[r2SCAN+rVV10] low-cristobalite SiO2(101) (single-silanol coverage: 4.9 nm⁻²), band of the skeletal bend at CH bonded to two C and O (mixed with the skeletal bend at Hf bonded to five O; the lower in wavenumber of 2 such; one mode per cell) at the reacting site after the step O-H* + Hf(OiPr)4 → O-Hf(OiPr)3* + iPrOH, simulation cell of 1.6 nm² (remark: the product may have lower forms): relative weight of the specified vibration in the band = 37 %